First-principles data

[DFT (r2SCAN)] Cr3PtAu4 (Cmmm) (remark: not the ground state): ΔEf = -0.04 eV/atom
[HSE06+D3(BJ)] ZrPt2S2Se4 (P3m1) (remark: doubtful: it includes the strain energy of another functional's geometry): ΔEf = -0.87 eV/atom
[WC] BaPb3Ca4Te8 (I4/mmm) (remark: doubtful: it includes the strain energy of another functional's geometry): ΔEf = -1.22 eV/atom
[hybrid DFT (HSE06)] LaCoBC (Cc) (remark: doubtful: it includes the strain energy of another functional's geometry): ΔEf = -0.14 eV/atom
[hybrid DFT (HSE06)] Mn2Ga2Se5 (P-3m1) (remark: not the ground state; doubtful: it includes the strain energy of another functional's geometry): ΔEf = -0.84 eV/atom
[hybrid DFT (HSE06)] Zr3Ta2C5 (C2/m) (remark: doubtful: it includes the strain energy of another functional's geometry): ΔEf = -0.95 eV/atom
[DFT-LDA] TaMoReS6 (Cm), sheet, 1 layer (remark: doubtful: it includes the strain energy of another functional's geometry): ΔEf = -1.10 eV/atom
[DFT (r2SCAN)] Ti4VGa3 (I4/mcm) (remark: doubtful): ΔEf = -0.49 eV/atom